Computed values

Task: estimate the r2SCAN with HSE06 band edges result for crystalline Os₃Mo/amorphous Al₂O₃, interfacial oxygen 4.5 nm⁻² (remark: a learned potential made the glass; doubtful).
Answer: φBp 3.66 eV

Task: estimate the DFT-HSE06 result for F in an interstitial site at the interface between NiGe(010) and the Ge(001) substrate (1.55·10¹⁴ at./cm²) (remark: another sort of site lies lower; a lone dopant may differ; an idealized interface; the same calculation in r2SCAN failed its lab check).
Answer: E_seg (from bulk Ge) -0.92 eV, interface segregation energy with respect to a bulk-like site in NiGe -2.29 eV and partition energy in NiGe relative to Ge 1.37 eV

Q: What does HSE06+SOC give for In0.875Ga0.125P/In0.8125Al0.1875P on InP(110)?
A: The CBO (In₀.₈₁₂₅Al₀.₁₈₇₅P relative to In₀.₈₇₅Ga₀.₁₂₅P) is 0.218 eV, the VBO (In₀.₈₇₅Ga₀.₁₂₅P relative to In₀.₈₁₂₅Al₀.₁₈₇₅P) is 0.082 eV, the theoretical energy gap of In₀.₈₇₅Ga₀.₁₂₅P is 1.314 eV and the theoretical energy gap of In₀.₈₁₂₅Al₀.₁₈₇₅P is 1.614 eV.

Task: estimate the r2SCAN+rVV10 with HSE06 band edges result for the Pnma Mg₂SiO₄ (100)/I4/mmm Ca₄As₂O (001) heterojunction.
Answer: VBO (Mg₂SiO₄ relative to Ca₄As₂O) -4.05 eV and CBO (Mg₂SiO₄ relative to Ca₄As₂O) 0.87 eV

Task: estimate the DFT-r2SCAN result for the ErSb/β-Ga₂O₃ (-201) interface.
Answer: interfacial energy -2.99 J m-2

Task: estimate the r2SCAN+rVV10 result for Pm-3n Nb3Te(110) on Fm-3m Rh(110).
Answer: ideal work of separation 6.18 J m-2, minimum atom–atom distance between film and substrate 2.44 Å and contact potential difference (CPD) -0.97 eV

Task: estimate the r2SCAN+rVV10 with HSE06 band edges result for the P-4m2 AlInP₂ (100) [zincblende (110)]/Fddd Ag₂SO₄ (011) heterojunction.
Answer: VBO (AlInP₂ relative to Ag₂SO₄) 2.22 eV and CBO (AlInP₂ relative to Ag₂SO₄) 1.24 eV

Task: estimate the HSE06+SOC result for the junction between In₀.₈₁₂₅Ga₀.₁₈₇₅As₀.₆₂₅Sb₀.₃₇₅ and In₀.₅₆₂₅Al₀.₀₆₂₅Ga₀.₃₇₅As₀.₅Sb₀.₅ grown on GaSb(001).
Answer: CBO (In₀.₅₆₂₅Al₀.₀₆₂₅Ga₀.₃₇₅As₀.₅Sb₀.₅ relative to In₀.₈₁₂₅Ga₀.₁₈₇₅As₀.₆₂₅Sb₀.₃₇₅) 0.219 eV, VBO (In₀.₈₁₂₅Ga₀.₁₈₇₅As₀.₆₂₅Sb₀.₃₇₅ relative to In₀.₅₆₂₅Al₀.₀₆₂₅Ga₀.₃₇₅As₀.₅Sb₀.₅) 0.037 eV, theoretical energy gap of In₀.₈₁₂₅Ga₀.₁₈₇₅As₀.₆₂₅Sb₀.₃₇₅ 0.120 eV and theoretical energy gap of In₀.₅₆₂₅Al₀.₀₆₂₅Ga₀.₃₇₅As₀.₅Sb₀.₅ 0.375 eV